Computed values

r²SCAN run on ErTi2Fe9 (R-3m), (10-14) surface finished: vacuum work function = 3.73 eV
RPBE run on Mn2Pd3 (I4/mmm), (107) surface finished: vacuum work function = 4.41 eV
r²SCAN+rVV10 run on ScTeSe4 (C2/m), (100) surface finished: vacuum work function = 6.15 eV
r²SCAN run on Ce2NiRh3 (R-3m, No. 166), (0001) surface plane finished: vacuum work function = 2.81 eV
r²SCAN run on Sc5Si4 (Cmce, No. 64), (100) surface plane finished: vacuum work function = 4.90 eV
r²SCAN+rVV10 run on BaCuSb2 (P4/nmm, No. 129), (103) surface plane finished: vacuum work function = 3.92 eV
r²SCAN run on Au2TiAl (Fm-3m, No. 225), (311) surface plane finished: vacuum work function = 4.25 eV
r²SCAN run on Hf3Rh4Si4 (Immm, No. 71), (110) surface plane finished: vacuum work function = 4.02 eV
r²SCAN run on Fe2CoSn (F-43m, No. 216), (110) surface plane finished: vacuum work function = 4.50 eV
DFT-LDA run on Ti3Ru (Immm, No. 71), (012) surface plane finished: vacuum work function = 3.88 eV
r²SCAN run on fcc osmium, (111) surface plane finished: vacuum work function = 5.28 eV [expt.: Os (P63/mmc): work function 5.93 eV (thermionic)]
r²SCAN+rVV10 run on ScVSi (Pmmn), (001) surface finished: vacuum work function = 2.89 eV
r²SCAN+rVV10 run on BaPtBi (Pnma), (210) surface finished: vacuum work function = 2.99 eV
r²SCAN run on Ti2Zn2Al (Cmmm, No. 65), (021) surface plane finished: vacuum work function = 4.05 eV
r²SCAN run on Cu3Se2 (P-421m, No. 113), (102) surface plane finished: vacuum work function = 5.17 eV
r²SCAN+rVV10 run on RbAu2Sb2 (C2/m, No. 12), (31-1) surface plane finished: vacuum work function = 3.85 eV